Calculated properties

Crystal, Case, Functional, Remark, Result
amorphous InGaZnO4, "O atom (neighbours Ga at 1.97 Å (which has 5 O), In at 2.06 Å (5 O), Ga at 2.17 Å (5 O), In at 2.22 Å (6 O)), defect-free, quenched sample 8, 1 eV broadening, energy scale calibrated to ZnO's measured peak", r²SCAN with half a core hole, not checked against measurements; a learned potential made the glass, O K-edge σ_abs at peak 1 of 2 1.58 Mb; O K-edge XAS peak cross-section (peak 2 of 2) 0.87 Mb
non-crystalline In-Ga oxide of metal composition In:Ga = 1:1, "O atom (of a hydroxyl; neighbours In at 2.13 Å (which has 6 O), In at 2.13 Å (5 O); H at 0.982 Å; 0.98 Å from the defect) at interstitial H (charge +1; as a hydroxyl; nearest metals Ga at 2.4 Å, In at 2.7 Å, In at 2.8 Å, Ga at 3.1 Å and Ga at 3.3 Å), broadened by 1 eV, energy scale aligned to the experimental peak of ZnO", LAK with a full core hole on r²SCAN geometries, not checked against measurements; a learned potential made the glass, O K-edge σ_abs at peak 1 of 3 0.89 Mb; O K-edge XAS peak cross-section (peak 2 of 3) 0.90 Mb; peak absorption cross section σ_peak at the oxygen K edge (3rd peak out of 3) 1.11 Mb
amorphous phase of In-Ga-Zn-O with 2:1:1 cation stoichiometry, "O atom (of a hydroxyl; neighbours Ga at 1.89 Å (which has 4 O), Zn at 2.04 Å (5 O); H at 1.005 Å; 1.0 Å from the defect) at interstitial H (charge +1; as a hydroxyl; nearest metals Zn at 2.3 Å, Ga at 2.4 Å, Zn at 2.9 Å, Zn at 3.0 Å and In at 3.0 Å), broadened by 1 eV, energy scale aligned to the experimental peak of ZnO", r²SCAN with a full core hole, not checked against measurements; a learned potential made the glass; the structure isn't a minimum in HSE06, O K-edge σ_abs at peak 1 of 4 0.88 Mb; O K-edge XAS peak cross-section (peak 2 of 4) 1.10 Mb; peak absorption cross section σ_peak at the oxygen K edge (3rd peak out of 4) 1.09 Mb; σ_abs at the 4th of 4 O K-edge maxima 0.34 Mb
amorphous phase of In-Ga-Zn-O with 3:1:1 cation stoichiometry, "O atom (neighbours Ga at 1.99 Å (which has 5 O), In at 2.16 Å (5 O), Ga at 2.20 Å (5 O), In at 2.38 Å (6 O)), defect-free, melt-quenched sample 2, broadened by 1 eV, energy scale aligned to the experimental peak of ZnO", r²SCAN with a full core hole, not checked against measurements; a learned potential made the glass, O K-edge σ_abs at peak 1 of 3 0.91 Mb; O K-edge XAS peak cross-section (peak 2 of 3) 0.88 Mb; peak absorption cross section σ_peak at the oxygen K edge (3rd peak out of 3) 0.33 Mb
amorphous In-Zn oxide (In:Zn = 1:3), "O atom (neighbours Zn at 1.93 Å (which has 4 O), Zn at 1.94 Å (4 O), Zn at 2.05 Å (4 O), In at 2.26 Å (5 O)), defect-free, quenched sample 1, 1 eV broadening, energy scale calibrated to ZnO's measured peak", LAK with a full core hole on r²SCAN geometries, not checked against measurements; a learned potential made the glass, O K-edge σ_abs at peak 1 of 4 1.03 Mb; O K-edge XAS peak cross-section (peak 2 of 4) 0.91 Mb; peak absorption cross section σ_peak at the oxygen K edge (3rd peak out of 4) 0.40 Mb; σ_abs at the 4th of 4 O K-edge maxima 0.55 Mb
amorphous phase of In-Ga-Zn-O with 1:3:2 cation stoichiometry, "O atom (neighbours Ga at 1.82 Å (which has 4 O), Zn at 1.97 Å (4 O), In at 2.09 Å (5 O)), defect-free, melt-quenched sample 2, broadened by 1 eV, energy scale aligned to the experimental peak of ZnO", r²SCAN with half a core hole, not checked against measurements; a learned potential made the glass, O K-edge σ_abs at peak 1 of 3 1.13 Mb; O K-edge XAS peak cross-section (peak 2 of 3) 1.04 Mb; peak absorption cross section σ_peak at the oxygen K edge (3rd peak out of 3) 0.55 Mb
amorphous In-Ga-Zn oxide (In:Ga:Zn = 1:1:2), "O atom (neighbours Ga at 1.82 Å (which has 4 O), Zn at 1.93 Å (4 O), In at 2.29 Å (6 O)), defect-free, quenched sample 4, 1 eV broadening, energy scale calibrated to ZnO's measured peak", LAK with a full core hole on r²SCAN geometries, not checked against measurements; a learned potential made the glass, O K-edge σ_abs at peak 1 of 2 1.02 Mb; O K-edge XAS peak cross-section (peak 2 of 2) 0.38 Mb
amorphous In-Ga-Zn oxide (In:Ga:Zn = 5:1:6), "O atom (neighbours Ga at 1.92 Å (which has 4 O), Zn at 2.16 Å (4 O), In at 2.20 Å (5 O), In at 2.25 Å (5 O)), defect-free, quenched sample 2, 1 eV broadening, energy scale calibrated to ZnO's measured peak", r²SCAN with half a core hole, not checked against measurements; a learned potential made the glass, O K-edge σ_abs at peak 1 of 2 1.18 Mb; O K-edge XAS peak cross-section (peak 2 of 2) 1.14 Mb
non-crystalline Ga₂O₃, "O atom (neighbours Ga at 1.84 Å (which has 4 O), Ga at 1.89 Å (6 O), Ga at 1.90 Å (5 O)), defect-free, melt-quenched sample 4, broadened by 1 eV, energy scale aligned to the experimental peak of ZnO", r²SCAN with half a core hole, not checked against measurements; a learned potential made the glass, O K-edge σ_abs at peak 1 of 3 1.22 Mb; O K-edge XAS peak cross-section (peak 2 of 3) 0.92 Mb; peak absorption cross section σ_peak at the oxygen K edge (3rd peak out of 3) 0.79 Mb
non-crystalline In-Zn oxide of metal composition In:Zn = 1:1, "O atom (neighbours In at 1.97 Å (which has 5 O), In at 2.08 Å (6 O), In at 2.12 Å (6 O); 3.8 Å from the defect) at an O vacancy (charge +2; the missing O was bonded to 3 In and 1 Zn; nearest metals In at 2.1 Å, Zn at 2.5 Å, In at 2.6 Å, In at 2.6 Å and In at 3.5 Å), broadened by 1 eV, energy scale aligned to the experimental peak of ZnO", r²SCAN with a full core hole, not checked against measurements; a learned potential made the glass; includes a lasting rearrangement of the glass, O K-edge σ_abs at peak 1 of 3 1.03 Mb; O K-edge XAS peak cross-section (peak 2 of 3) 0.66 Mb; peak absorption cross section σ_peak at the oxygen K edge (3rd peak out of 3) 0.55 Mb
amorphous phase of In-Ga-Zn-O with 10:1:1 cation stoichiometry, "O atom (neighbours In at 2.07 Å (which has 5 O), In at 2.10 Å (6 O), In at 2.10 Å (6 O)), defect-free, melt-quenched sample 2, broadened by 1 eV, energy scale aligned to the experimental peak of ZnO", r²SCAN with a full core hole, not checked against measurements; a learned potential made the glass, O K-edge σ_abs at peak 1 of 2 0.97 Mb; O K-edge XAS peak cross-section (peak 2 of 2) 0.93 Mb
amorphous phase of In-Ga-Zn-O with 4:2:3 cation stoichiometry, "O atom (of a hydroxyl; neighbours In at 2.22 Å (which has 6 O), In at 2.29 Å (6 O), In at 2.36 Å (7 O); H at 0.971 Å; 0.97 Å from the defect) at interstitial H (charge +1; as a hydroxyl; nearest metals In at 2.7 Å, Ga at 2.7 Å, In at 2.8 Å, In at 2.8 Å and Ga at 3.2 Å), broadened by 1 eV, energy scale aligned to the experimental peak of ZnO", r²SCAN with a full core hole, not checked against measurements; a learned potential made the glass, O K-edge σ_abs at peak 1 of 2 1.85 Mb; O K-edge XAS peak cross-section (peak 2 of 2) 0.86 Mb
amorphous In-Ga-Zn oxide (In:Ga:Zn = 2:1:2), "O atom (neighbours Ga at 1.85 Å (which has 4 O), Zn at 1.99 Å (5 O), In at 2.19 Å (6 O)), defect-free, quenched sample 3, 1 eV broadening, energy scale calibrated to ZnO's measured peak", r²SCAN with a full core hole, not checked against measurements; a learned potential made the glass, O K-edge σ_abs at peak 1 of 3 1.11 Mb; O K-edge XAS peak cross-section (peak 2 of 3) 0.63 Mb; peak absorption cross section σ_peak at the oxygen K edge (3rd peak out of 3) 0.39 Mb
non-crystalline In₂O₃, "O atom (neighbours In at 2.04 Å (which has 5 O), In at 2.12 Å (6 O), In at 2.13 Å (5 O); 2.6 Å from the defect) at an O vacancy (charge +2; the missing O was bonded to 4 In; nearest metals In at 2.3 Å, In at 2.5 Å, In at 2.5 Å, In at 2.6 Å and In at 3.1 Å), broadened by 1 eV, energy scale aligned to the experimental peak of ZnO", r²SCAN with a full core hole, not checked against measurements; a learned potential made the glass, O K-edge σ_abs at peak 1 of 3 1.05 Mb; O K-edge XAS peak cross-section (peak 2 of 3) 0.77 Mb; peak absorption cross section σ_peak at the oxygen K edge (3rd peak out of 3) 0.42 Mb
amorphous In-Ga oxide (In:Ga = 3:1), "O atom (neighbours Ga at 1.84 Å (which has 4 O), In at 2.11 Å (5 O), In at 2.21 Å (6 O); 2.57 Å from the defect) at an O vacancy (charge 0; the missing O was bonded to 2 In and 2 Ga; nearest metals Ga at 1.8 Å, In at 1.9 Å, Ga at 2.2 Å, In at 2.7 Å and Ga at 3.3 Å), 1 eV broadening, energy scale calibrated to ZnO's measured peak", r²SCAN with a full core hole, not checked against measurements; a learned potential made the glass; it may ionize in a larger cell, O K-edge σ_abs at peak 1 of 3 1.22 Mb; O K-edge XAS peak cross-section (peak 2 of 3) 0.72 Mb; peak absorption cross section σ_peak at the oxygen K edge (3rd peak out of 3) 0.49 Mb
amorphous phase of In-Ga-Zn-O with 1:1:4 cation stoichiometry, "O atom (neighbours Ga at 1.83 Å (which has 4 O), Ga at 1.94 Å (5 O), Zn at 1.96 Å (4 O)), defect-free, melt-quenched sample 2, broadened by 1 eV, energy scale aligned to the experimental peak of ZnO", r²SCAN with a full core hole, not checked against measurements; a learned potential made the glass, O K-edge σ_abs at peak 1 of 2 1.00 Mb; O K-edge XAS peak cross-section (peak 2 of 2) 0.93 Mb
amorphous phase of In-Ga-Zn-O with 1:3:6 cation stoichiometry, "O atom (neighbours Ga at 1.92 Å (which has 5 O), Zn at 1.96 Å (4 O), Zn at 1.97 Å (5 O), Zn at 2.09 Å (5 O)), defect-free, melt-quenched sample 2, broadened by 1 eV, energy scale aligned to the experimental peak of ZnO", r²SCAN with a full core hole, not checked against measurements; a learned potential made the glass, O K-edge σ_abs at peak 1 of 4 0.85 Mb; O K-edge XAS peak cross-section (peak 2 of 4) 1.06 Mb; peak absorption cross section σ_peak at the oxygen K edge (3rd peak out of 4) 0.54 Mb; σ_abs at the 4th of 4 O K-edge maxima 0.38 Mb
amorphous phase of In-Ga-Zn-O with 3:1:2 cation stoichiometry, "O atom (neighbours Zn at 1.90 Å (which has 4 O), In at 2.05 Å (5 O), In at 2.06 Å (6 O)), defect-free, melt-quenched sample 1, broadened by 1 eV, energy scale aligned to the experimental peak of ZnO", r²SCAN with a full core hole, not checked against measurements; a learned potential made the glass, O K-edge σ_abs at peak 1 of 5 0.98 Mb; O K-edge XAS peak cross-section (peak 2 of 5) 0.68 Mb; peak absorption cross section σ_peak at the oxygen K edge (3rd peak out of 5) 0.68 Mb; σ_abs at the 4th of 5 O K-edge maxima 0.57 Mb; σ_abs at the 5th of 5 O K-edge maxima 0.40 Mb
amorphous phase of In-Ga-Zn-O with 2:2:1 cation stoichiometry, "O atom (neighbours Zn at 1.94 Å (which has 4 O), In at 2.14 Å (6 O), In at 2.22 Å (5 O), Ga at 2.24 Å (5 O)), defect-free, melt-quenched sample 1, broadened by 1 eV, energy scale aligned to the experimental peak of ZnO", r²SCAN with a full core hole, not checked against measurements; a learned potential made the glass, O K-edge σ_abs at peak 1 of 4 0.95 Mb; O K-edge XAS peak cross-section (peak 2 of 4) 0.83 Mb; peak absorption cross section σ_peak at the oxygen K edge (3rd peak out of 4) 0.80 Mb; σ_abs at the 4th of 4 O K-edge maxima 0.34 Mb